DFT results

Compound	Symmetry	Method	Result
Ba$_{2}$SrTi$_{3}$O$_{9}$	Cmm2, orthorhombic	DFT-r2SCAN	effective mass of holes in the b direction 1.0 m0; hole effective mass along the a axis 1.0 m0
Ag$_{2}$HfF$_{6}$	P$\bar{6}$2m, hexagonal	DFT-r2SCAN	hole effective mass in the ab plane 8.9 m0; effective mass of holes in the c direction 47 m0
lanthanum cuprate (La$_{2}$CuO$_{4}$)	Cmce, orthorhombic	DFT-r2SCAN	effective mass of holes in the c direction 0.40 m0; hole effective mass along the a axis 2.5 m0; effective mass of holes in the b direction 10 m0
CaBi4Ti4O15	Cmc21	DFT-r2SCAN	effective mass of holes in the b direction 4.2 m0; effective mass of holes in the c direction 6.4 m0
Be$_{4}$H$_{7}$Br	Pmn2$_{1}$, orthorhombic	DFT-r2SCAN	effective mass of holes in the b direction 1.6 m0; hole effective mass along the a axis 7.9 m0; effective mass of holes in the c direction 16 m0
BaLa$_{8}$CoSi$_{6}$O$_{26}$	P1, triclinic	r2SCAN+U	hole effective mass along the a axis 6.9 m0
IrSb2	P21/c	DFT-r2SCAN	hole mass along an axis tilted 11° from [10$\bar{1}$] 0.18 m0; effective mass of holes in the b direction 0.34 m0; hole mass along an axis tilted 12° from [101] 0.88 m0
Na$_{4}$U$_{3}$TiN$_{8}$	C2, monoclinic	DFT-r2SCAN	effective mass of holes at 17° to the a-axis 27 m0; m* of holes at 17° from the normal to (001) 46 m0
Gd$_{2}$(CN$_{2}$)NBr	Cmmm, orthorhombic	DFT-r2SCAN	effective mass of holes in the c direction 0.67 m0; effective mass of holes in the b direction 3.3 m0; hole effective mass along the a axis 4.5 m0
lead diselenite (PbSe$_{2}$O$_{5}$)	P2$_{1}$/c, monoclinic	DFT-r2SCAN	hole effective mass along the a axis 1.0 m0; effective mass of holes in the b direction 2.8 m0; effective mass of holes along c* 3.7 m0
BiMg$_{2}$InO$_{6}$	R3, rhombohedral	DFT-r2SCAN	hole effective mass in the ab plane 3.7 m0; effective mass of holes in the c direction 3.6 m0
In(TeO3)F	P21/c	r2SCAN+rVV10	hole mass 25° off the c-axis 3.0 m0; effective mass of holes in the b direction 5.7 m0; valence-band hole effective mass at an angle of 25° to the reciprocal axis a* 7.8 m0
Ba₂CeAg₅S₆	C2/m, #12	DFT-r2SCAN	effective mass of holes in the b direction 46 m0
C13H23N3O3	P1	r2SCAN+rVV10	effective mass of holes at 7° to the a-axis 4.4 m0; hole mass 15° off the c-axis 9.8 m0; hole effective mass at 15° from the normal to the ac plane 27 m0
Pu2Cl5	C2/c	r2SCAN+rVV10	hole mass along an axis tilted 10° from [10$\bar{1}$] 28 m0; hole mass along an axis tilted 28° from [101] 39 m0
Cu2NiTi3(PO4)6	P1	r2SCAN+U	effective hole mass along a direction 5 degrees from the crystallographic b axis 5.0 m0; hole mass along an axis tilted 25° from [10$\bar{1}$] 26 m0; m* of holes at 11° from the normal to (001) 45 m0
C$_{8}$H$_{8}$O$_{14}$P$_{2}$Sn$_{4}$	P2$_{1}$/c, monoclinic	r2SCAN+rVV10	m* of holes at 4° from the normal to (001) 1.2 m0; effective mass of holes at 4° to the a-axis 6.6 m0; effective mass of holes in the b direction 8.5 m0
KHgBe2F8	C2/m	DFT-r2SCAN	hole mass along an axis tilted 10° from [10$\bar{1}$] 7.3 m0; effective mass of holes in the b direction 7.9 m0
Tl$_{2}$NdTbS$_{4}$	P2/m, monoclinic	r2SCAN+rVV10	effective mass of holes along c* 0.21 m0; effective mass of holes in the b direction 0.53 m0; hole effective mass along the a axis 0.54 m0
C$_{9}$H$_{13}$ClN$_{2}$O$_{5}$	P$\bar{1}$, triclinic	r2SCAN+rVV10	effective mass of holes at 12° to the a-axis 18 m0; hole mass 14° off the c-axis 47 m0
KSb$_{4}$O$_{6}$I	P6/mmm, hexagonal	DFT-r2SCAN	hole effective mass in the ab plane 0.65 m0; effective mass of holes in the c direction 3.3 m0
BaCu$_{2}$Sb$_{2}$Se$_{6}$	P$\bar{1}$, triclinic	r2SCAN+rVV10	hole mass 21° off the c-axis 0.73 m0; hole mass along an axis tilted 19° from [1$\bar{1}$0] 0.91 m0; hole mass along an axis tilted 24° from [110] 3.1 m0
C$_{11}$H$_{15}$CrN$_{2}$O$_{10}$	C2/c, monoclinic	r2SCAN+rVV10	effective mass of holes in the c direction 4.1 m0; effective mass of holes in the b direction 31 m0; hole effective mass along a* 34 m0
Ra$_{2}$FeNpO$_{6}$	I4/mmm, tetragonal	r2SCAN+U	hole effective mass in the ab plane 1.8 m0
thortveitite-type magnesium pyroarsenate	C2/m, monoclinic	DFT-r2SCAN	effective mass of holes at 38° to the a-axis 1.2 m0; effective mass of holes in the b direction 4.1 m0; m* of holes at 38° from the normal to (001) 4.2 m0
Na$_{2}$Ga$_{2}$SiS$_{6}$	Fdd2, orthorhombic	DFT-r2SCAN	hole effective mass along the a axis 0.93 m0; effective mass of holes in the c direction 1.3 m0; effective mass of holes in the b direction 3.0 m0
Ag$_{3}$RuO$_{4}$	P4$_{1}$22, tetragonal	DFT-r2SCAN	hole effective mass in the ab plane 15 m0; effective mass of holes in the c direction 3.6 m0
AgInF$_{4}$	C2/c, monoclinic	DFT-r2SCAN	valence-band hole effective mass at an angle of 10° to the reciprocal axis a* 6.9 m0; effective mass of holes in the b direction 42 m0; hole mass 10° off the c-axis 44 m0
Cs$_{4}$V$_{2}$O$_{3}$S$_{4}$	Pnma, orthorhombic	r2SCAN+rVV10	effective mass of holes in the c direction 1.1 m0; hole effective mass along the a axis 3.0 m0; effective mass of holes in the b direction 6.1 m0
Na4PdIn3O8	C2/m	DFT-r2SCAN	m* of holes at 26° from the normal to (001) 4.3 m0; effective mass of holes in the b direction 12 m0; hole mass along an axis tilted 6° from [10$\bar{1}$] 25 m0
NiSbO2	C2221	r2SCAN+U	hole effective mass along the a axis 0.40 m0; effective mass of holes in the c direction 3.0 m0; effective mass of holes in the b direction 21 m0
La$_{2}$GeB$_{2}$O$_{8}$	Pbcn, orthorhombic	DFT-r2SCAN	effective mass of holes in the b direction 1.7 m0; effective mass of holes in the c direction 5.8 m0; hole effective mass along the a axis 14 m0